DFT results

1. monoclinic Cd$_{2}$Pb$_{4}$SSe$_{4}$Te [No. 5]: MS-PBEl ΔE$_{mix}$ vs. Imm2 Pb$_{2}$CdSSe$_{2}$ and Imm2 Pb$_{2}$CdTeSe$_{2}$ -0.183 meV/atom